Simulation summary

LaAg2 (space group I4/mmm, #139)
functional: r2SCAN
E_f: -0.23 eV/atom

Pb5S2Se3 (space group I4/mmm, #139), +3% (001) biaxial strain
functional: HSE06
calculated minimum direct energy gap: 0.934 eV
total energy per atom referenced to zero strain: 19.79 meV per atom
mean in-plane normal stress in the tension-positive convention: 3.432 GPa

InGa3N4 (space group R3m, #160)
functional: GFN1-xTB (tight binding)
remark: without LO-TO splitting
maximum zone-center phonon frequency (no LO-TO splitting): 510 cm⁻¹

Sc3AlN4 (space group I4/mmm), +0.5% biaxial strain in the (001) plane
functional: HSE06
calculated band gap: 1.41 eV

AgAl2O3Br (space group Cm, #8)
functional: HSE06
remark: doubtful
hole eff. mass (directional harmonic avg.): 0.611 m0

Zn6HgS6Se (space group R3m, #160)
functional: PBEsol
calculated band gap: 0.86 eV

Ti3Zn2Ga (space group P4/mmm, #123)
functional: r2SCAN
bulk resistivity at room temperature: 27.9 μΩ·cm

Ga2Al3Sb5 (space group R3m, #160)
functional: r2SCAN0
calculated minimum direct energy gap: 2.001 eV

Al4As3Sb (space group Pmm2, #25)
functional: MS1
average volume per atom: 24.8 Å³ per atom

SrPdAs (space group Cmcm, #63)
functional: AM05
calculated band gap: 0.00 eV

Rb2NaLiZn2O4 (space group Cm, #8)
functional: PBEsol
electron effective mass m*: 0.30 m0

CdHgZn3S5 (space group Imm2, #44)
functional: PBEsol
average volume per atom: 21.4 Å³ per atom

InAlSSe (space group Pm)
functional: HSE06+D3
average distance from Al to its 4 nearest neighbors: 2.450 Å

TlMgYCl6 (space group P312, #149)
functional: PBEsol
lowest zone-center optical phonon frequency (negative if imaginary): 33.82 cm⁻¹
average high-frequency dielectric constant: 3.133
orientationally averaged refractive index in the long-wavelength limit: 1.770
birefringence n∥ − n⊥ relative to the optic axis: -0.013

SrGaSi (space group P-6m2, #187)
functional: HSE06
average volume per atom: 24.0 Å³ per atom

MgCu2SiS2Se2 (space group Fmm2)
functional: PET-OMAD-S (machine-learned potential)
E_f: -0.63 eV/atom

lanthanum orthotantalate (space group I4_1/a, #88)
functional: TASK
calculated band gap: 5.87 eV

Al2STeSe (space group Cc, #9)
functional: SCAN+rVV10
E_mix (ref. Al2SSe2 and Al2STe2, both Imm2): 10.38 meV per atom

TaGe (space group I4_1md, #109)
functional: HSE12s
lowest zone-center optical phonon frequency (negative if imaginary): 88.91 cm⁻¹

Pb2SnSSe2 (space group P-3m1, #164), +2% equibiaxial strain in (10-10), other strain components zero
functional: BEEF-vdW
remark: without LO-TO splitting
maximum zone-center phonon frequency (no LO-TO splitting): 185 cm⁻¹

Pb3Zn2Te5 (space group R3m)
functional: optB88-vdW
E_f: -0.48 eV/atom

Co2AgAl (space group P3m1, #156)
functional: rMS-RPBEl
remark: doubtful: it includes the strain energy of another functional's geometry
E_f: 0.07 eV/atom

Cs2RbInF6 (space group R-3, #148)
functional: vdW-DF
electron effective mass m*: 0.60 m0

MgCdB4 (space group Pmmm, #47)
functional: r2SCAN
mass per unit volume: 4.834 g/cm^3
mean nearest-neighbour distance: 2.034 Å
average distance from Mg to its 12 nearest neighbors: 2.570 Å
average distance from Cd to its 12 nearest neighbors: 2.578 Å